Relaxed structures from a DFT study of the aqueous cleavage of the Zn-S bond of Zn(OH)(H2O)2-SH (a cluster model of ZnS) by HBr; 3 further explicit waters, its parts already together

They can include metastable forms and fragments. Learned potentials proposed many of the starting structures.

The reactants' complex (1 Br, 13 H, 6 O, 1 S and 1 Zn atoms, singlet), relaxed in B3LYP-D4 in a continuum of water:
22
pbc="F F F"
O -1.228 0.918 0.926
Zn -1.537 -0.829 -0.118
O -2.108 0.04 -1.912
O 0.356 -1.31 -0.68
S -2.867 -2.377 0.845
Br -0.987 3.071 -1.592
O 1.37 0.845 1.668
O 1.605 1.082 -1.068
O 1.602 -1.906 1.629
H -1.233 1.687 0.31
H -3.065 0.018 -2.079
H -1.844 0.995 -1.967
H 0.853 -1.656 0.112
H 0.847 -0.488 -0.937
H -2.347 -3.413 0.154
H 0.931 1.749 -1.335
H 1.767 1.523 2.236
H -0.315 0.925 1.326
H 1.662 1.047 0.748
H 2.366 1.221 -1.653
H 1.652 -0.941 1.82
H 2.523 -2.202 1.568

The products' complex (1 Br, 13 H, 6 O, 1 S and 1 Zn atoms, singlet), relaxed in B3LYP-D4 in a continuum of water:
22
pbc="F F F"
O 0.556 -2.007 1.213
Zn -0.553 -0.468 1.961
O -1.775 0.034 0.455
O 0.962 0.888 2.01
S -1.342 2.834 -0.811
Br -1.549 -0.885 4.069
O -1.343 -1.585 -1.64
O 1.33 -1.137 -1.175
O 1.436 1.499 -0.516
H 0.069 -2.841 1.113
H -1.646 0.968 0.084
H -1.673 -0.574 -0.331
H 0.778 1.692 2.521
H 1.225 1.188 1.089
H -1.668 2.403 -2.046
H 0.578 1.988 -0.724
H -1.668 -1.221 -2.478
H -0.365 -1.468 -1.664
H 2.122 -1.459 -1.63
H 0.909 -1.776 0.305
H 2.158 2.091 -0.776
H 1.457 -0.164 -1.031

An intermediate (1 Br, 13 H, 6 O, 1 S and 1 Zn atoms, singlet), relaxed in B3LYP-D4 in a continuum of water:
22
pbc="F F F"
O -2.146 -0.437 2.321
Zn 1.149 0.878 1.203
O -0.019 1.539 -0.406
O 0.361 -1.019 1.443
S 3.313 0.604 0.461
Br 0.393 2.171 3.1
O -2.266 -0.015 -0.407
O 1.509 0.078 -2.192
O -0.242 -1.75 -1.113
H -2.377 -0.225 1.387
H 0.411 1.186 -1.218
H -0.912 1.112 -0.395
H 0.405 -1.219 -1.635
H -0.538 -0.922 1.854
H 3.545 1.915 0.242
H 0.186 -1.408 0.548
H -1.72 -0.751 -0.772
H -3.002 0.113 -1.024
H 2.272 0.178 -1.574
H -1.972 0.425 2.734
H -0.214 -2.65 -1.471
H 1.864 0.199 -3.086

The products' complex (1 Br, 13 H, 6 O, 1 S and 1 Zn atoms, singlet), relaxed in B3LYP-D4 in a continuum of water:
22
pbc="F F F"
O -1.823 1.908 1.239
Zn -0.754 0.819 -0.32
O 0.597 -0.03 -1.73
O 0.75 0.574 1.213
S 2.141 -2.696 -1.248
Br -2.601 1.15 -1.996
O 0.708 -2.124 1.43
O 0.277 2.721 -0.679
O -1.55 -1.048 0.411
H -2.787 1.847 1.141
H 0.886 -2.76 2.14
H 0.162 -0.154 -2.589
H -1.633 1.571 2.13
H 1.614 0.911 0.929
H -1.95 -1.574 -0.299
H -0.3 3.488 -0.537
H 0.583 2.803 -1.597
H -0.837 -1.611 0.803
H 0.889 -0.382 1.425
H 1.237 -2.421 0.626
H 1.081 -0.898 -1.547
H 3.309 -2.095 -0.945
